Simulation summary

*NH₃ → *NH₂ + *H on NH*-precovered Rh(111), 7.9 NH* nm⁻², slab cell with a surface area of 1.01 nm²
functional: harmonic transition-state theory on rev-vdW-DF2
remark: this method missed its lab check on clean surfaces' barriers; the layer rearranges into a higher form than its reference, and a lower one may exist
log10 of the forward rate constant in s⁻¹ (200 °C): 0.0
log10 of the forward rate constant in s⁻¹ (300 °C): 1.9
log10 of the forward rate constant in s⁻¹ (400 °C): 3.3
log10 of the backward rate constant in s⁻¹ (300 °C, per site at unit coverages): 10.5
log10 of the reaction probability per collision from the gas (300 °C, if the layer doesn't block it): -9.7

non-crystalline SiOₓ of composition x = 1.5 (Si₄₄O₆₆ cell), reaction Si-O + HF → Si-F + H-O of one molecule with one Si-O bond, bond with min. E_TS among those tested
functional: r2SCAN on r2SCAN+rVV10 geometries
remark: barely checked against measurements; the glass is a bond-switching model; probably about 0.2 eV too low, to judge by coupled cluster on molecules
activation barrier (from the molecule's lowest state beside the bond): 0.75 eV

gaseous GeOBr2⁺, doublet, cation of: dibromooxogermanium
functional: ωB97X-D3(BJ)
Ge-O distance: 1.741 Å
Ge-Br distance (center to ligand): 2.178 Å
Br-Ge-Br angle: 128 degrees
Br-Ge-O angle: 116 degrees

amorphous In-Ga-Zn-O (In:Ga:Zn = 3:1:1), Zn atom (bonded to 4 O; 2.60 Å from the defect) at interstitial H (charge +1; as a hydroxyl; nearest metals In at 2.5 Å, Zn at 2.6 Å, In at 2.8 Å, In at 2.8 Å and Zn at 2.8 Å)
functional: HSE06 on r2SCAN geometries
remark: such values missed their lab check; a learned potential made the glass; includes a lasting rearrangement of the glass
quadrupole coupling C_Q of ⁶⁷Zn: 23.4 MHz

bare RuAl(110), surface Ru atom (bonded to 6 Al and 4 Ru, and to F and B of the adsorbate; 0.1 Å above the adsorbate-free surface's top heavy atom; one of 2 alike) beside intact adsorbed BF3, coverage 1.00 per nm²
functional: r2SCAN on r2SCAN+rVV10 geometries
Bader charge of Ru (ground state): -1.58 e
Bader charge of Ru (with the core hole, counting its charge): -1.43 e

isolated neutral Se–Cs atom pair, b = 0 trajectory on the lowest electronic state found, as a function of relative translational energy
functional: scalar-relativistic CCSD(T)
remark: not checked against measurements
distance of closest approach (at 1 eV): 2.190 Å
distance of closest approach (at 3 eV): 2.062 Å
distance of closest approach (at 10 eV): 1.821 Å
distance of closest approach (at 30 eV): 1.540 Å
distance of closest approach (at 100 eV): 1.221 Å
distance of closest approach (at 300 eV): 0.938 Å

ZrN (Fm3̄m), C interstitial defect, most stable site, C takes a site of N and pushes that atom out, C next to 1 N, host N displaced off the lattice sites
functional: r2SCAN
vibrational energy ħω of C in the fixed host (lowest of three modes): 62 meV
vibrational energy ħω of C in the fixed host (middle of three modes): 62 meV
vibrational energy ħω of C in the fixed host (highest of three modes): 99 meV

amorphous SiO₂ surface with an OH density of 4.1 nm⁻², etch step (*O)3Si(OH) + HF(g) → (*O)3SiF + H2O(g) (HF replacing OH), site with one Si atom initially bonded to four O atoms (1.60, 1.63, 1.64, 1.64 Å), 1.45 nm² surface cell
functional: transition-state theory on r2SCAN+rVV10
remark: this method missed its lab check on barriers; one patch of a glass that a learned potential made; one site of one small amorphous model; the surface is metastable, as it has a lower form
log10 of the rate of crossing the barrier in s⁻¹ (from the gas at 1 Torr, per free site, 25 °C): -8.6
log10 of the rate of crossing the barrier in s⁻¹ (from the gas at 1 Torr, per free site, 250 °C): -3.9
log10 of the rate of crossing the barrier in s⁻¹ (from the gas at 1 Torr, per free site, 600 °C): -1.3
log10 of the rate constant of crossing the barrier in s⁻¹ (from the adsorbed state, 25 °C): -7.1
log10 of the rate constant of crossing the barrier in s⁻¹ (from the adsorbed state, 250 °C): 1.3
log10 of the rate constant of crossing the barrier in s⁻¹ (from the adsorbed state, 600 °C): 5.7

o-HfO₂ (Pca2₁), Au dopant on a Hf site
functional: r2SCAN
distance from the Au atom to its nearest neighbour, O (charge -3): 2.07 Å
displacement of the Au atom from the lattice site (charge -3): 1.04 Å

(110) surface of CsCl-type OsAl after random deposition of 7.9 O atoms per nm² and annealing, configurational average (2 samples), supercell area A = 102 Å²
functional: LAK + Boltzmann transport
remark: the same calculation in r2SCAN missed its lab check on pure metals; the bare face reconstructs in this cell
diffuseness 1 - p of electron scattering (share of drift momentum lost, 0 if specular): 0.654
added resistivity times thickness per surface of a thick film (averaged over current directions): 7.24 μΩ cm nm
added resistivity times thickness per surface of a thick film (current along [001]): 3.56 μΩ cm nm
added resistivity times thickness per surface of a thick film (current along [1-10]): 10.93 μΩ cm nm

single Zn dopant replacing a host atom 2.2 Å under the W(110) surface
functional: rev-vdW-DF2
remark: this method missed its lab check on pure metals
substitution energy (Zn taken from solid Zn, W returned to solid W): 1.22 eV
segregation energy (from the like site 4.4 Å deep, negative if this site is favored): 0.09 eV

•C≡Si_3 centre near the polar-face 4H-SiC/SiO₂ interface, 0.8 Å into the 4H-SiC from interface 2, the C face, (000-1), of 4H-SiC against SiO2, total charge 0, reaction: C• + HF → C-F + H
functional: HISS
remark: one path at one site in one model; not checked against measurements
energy of the initial state relative to the neutral dangling bond alone and HF in the gas: -0.19 eV
energy of the transition state relative to the neutral dangling bond alone and HF in the gas: 3.42 eV
energy of the final state relative to the neutral dangling bond alone and HF in the gas: 2.43 eV
reaction energy from separated reactants to separated products: 2.39 eV

Y5Si3H (P63/mcm), r2SCAN structure
functional: PBEsol + Boltzmann transport with a constant mean free path
remark: the same calculation in r2SCAN missed its lab check; a lower, magnetic state may exist; the mean Hall coefficient's sign depends on the scattering that is assumed; so anisotropic that a polycrystal's value can lie far from the mean
ordinary weak-field Hall coefficient at 295 K (negative if electron-like) (field along a): -8.83 ×10⁻¹⁰ m³/C
ordinary weak-field Hall coefficient at 295 K (negative if electron-like) (field along c): 22.1 ×10⁻¹⁰ m³/C
ordinary weak-field Hall coefficient at 295 K (negative if electron-like) (averaged over directions): 1.49 ×10⁻¹⁰ m³/C

clean TiN(100) surface, C atom (bonded to H and 2 C, and to Ti of the surface; one of 2 alike) of intact adsorbed thiophene, 0.86 nm⁻² coverage
functional: PBEsol ΔSCF on r2SCAN+rVV10 geometries
remark: not checked against measurements
core-level C 1s binding-energy shift (relative to C bonded to H and 2 C in gaseous thiophene, after adding the adsorbate-free surface's work function): -3.03 eV

amorphous Al₂O₃ surface with an OH density of 7.2 nm⁻², reaction O-H* + Hf(NMe2)4 → O-Hf(NMe2)3* + HNMe2 (Hf(NMe2)4 = tetrakis(dimethylamido)hafnium) at a full inhibitor layer of bis(dimethylamino)dimethylsilane (bound by SiMe2(NMe2)2 + H* → SiC4H12N* + C2H7N; 1.8 per nm²), less one molecule per cell,, A = 1.11 nm², P = 10 Pa
functional: transition-state theory on r2SCAN+rVV10
remark: not checked against measurements; crowded by its periodic images; one patch of a glass that a learned potential made; other bonds change too; the slab has a lower form; with estimated vibrations
log10 of the net rate per site in s⁻¹, ignoring competing reactions (150 °C): 4.1
log10 of the net rate per site in s⁻¹, ignoring competing reactions (250 °C): 4.1
log10 of the net rate per site in s⁻¹, ignoring competing reactions (350 °C): 4.0

zinc-blende BP (F-43m), interstitial Na, charge +1, no free-carrier scattering, 1e20 defects/cm³
functional: HSE06 (partly with r2SCAN force constants) + T-matrix and Boltzmann transport
remark: the same calculation in r2SCAN missed its lab check on dopants that give free carriers
mean phonon-defect scattering rate (1.5 THz): 0.048 ns⁻¹
mean phonon-defect scattering rate (2 THz): 0.16 ns⁻¹
mean phonon-defect scattering rate (3 THz): 0.87 ns⁻¹
mean phonon-defect scattering rate (4 THz): 3.2 ns⁻¹
mean phonon-defect scattering rate (6 THz): 28 ns⁻¹
mean phonon-defect scattering rate (8 THz): 97 ns⁻¹

dissociation of an isolated CF₃SH molecule into CF₃S and H⁻ upon capture of a free electron, parent molecule: trifluoromethanethiol
functional: CCSD(T)//ωB97X-D3(BJ)
remark: not checked against measurements
thermochemical threshold energy at 0 K: 3.13 eV

β-Si₃N₄(0001) terminated with 6.0 NH₂/nm² and 6.0 NH/nm², etch step (*N)2(*NH)SiF + HCOOH(g) → (*N)2SiF(OCHO)···*NH2 (HCOOH adding across the Si-N back bond (to *NH)), 1.50 nm² slab cell
functional: r2SCAN+rVV10
remark: not checked against measurements
adsorption energy before reaction (negative if bound): -0.70 eV
reaction energy (from the separated reactants to the product): 0.36 eV
reaction energy (from the separated reactants to the product, at the best site found): 0.31 eV

V_O + F near the interface of a-HfO₂ on a-In₂O₃, z = 5.4 Å into amorphous HfO₂, with z = 0 at interface 1
functional: HSE06
remark: one site in one model; a nearby site is lower; a lower state of another sort isn't counted; a lower structure may be missing; not checked against measurements
binding energy (positive if bound) relative to interstitial F 5.1 Å into the amorphous HfO2 (Fermi level at the VBM of amorphous In2O3): 2.96 eV
binding energy (positive if bound) relative to interstitial F 5.1 Å into the amorphous HfO2 (Fermi level at mid-gap of amorphous In2O3): 2.96 eV
binding energy (positive if bound) relative to interstitial F 5.1 Å into the amorphous HfO2 (Fermi level at the CBM of amorphous In2O3): 2.96 eV

gas-phase reaction GaMe3(CO) → GaMe3 + CO
functional: ωB97M-V//PBE0-D3(BJ)
remark: this method missed its lab check
bond dissociation enthalpy at 298 K: 14.3 kJ/mol
Gibbs energy of reaction at 298 K and 1 bar: -25 kJ/mol
Gibbs energy of reaction at 500 K and 1 bar: -52 kJ/mol
Gibbs energy of reaction at 700 K and 1 bar: -78 kJ/mol

the gas-phase reaction GeH3(NEt2) → GeH3 + NEt2
functional: ωB97M-V//PBE0-D3(BJ)
remark: not checked against measurements
bond dissociation enthalpy at 298 K: 285.3 kJ/mol
Gibbs energy of reaction at 298 K and 1 bar: 235 kJ/mol
Gibbs energy of reaction at 500 K and 1 bar: 200 kJ/mol
Gibbs energy of reaction at 700 K and 1 bar: 166 kJ/mol

gas-phase negative ion formation via e⁻ + Si(O)H → SiH⁻ + O
functional: CCSD(T)//ωB97X-D3(BJ)
remark: not checked against measurements
thermochemical threshold energy at 0 K: 4.72 eV

AlH3(N(CH3)3) adsorbed on Cu(111)
functional: detailed balance with unit sticking on rev-vdW-DF2
remark: this method missed its lab check on binding energies
log10 of the desorption rate constant in s⁻¹ (200 °C): 1.0
log10 of the desorption rate constant in s⁻¹ (300 °C): 3.7
log10 of the desorption rate constant in s⁻¹ (400 °C): 5.6

aqueous conversion of [Ni(C2H7NO)2(H2O)2]²⁺ (octahedral, triplet, ligand bound by 2 alcohol OH and 2 amine N, protonated at coordinated alcohol O ×2) to [Ni(C2H7NO)2(H2O)3]²⁺ (octahedral, triplet, ligand bound by 2 alcohol OH and 1 amine N, protonated at coordinated alcohol O ×2), balanced by liquid water; ligand, in any protonation state: ethanolamine
functional: LC-ωPBE-D3(BJ)/SMD//B3LYP-D4 with no outer waters
remark: not checked against measurements
standard Gibbs energy change at 25 °C: 38.3 kJ/mol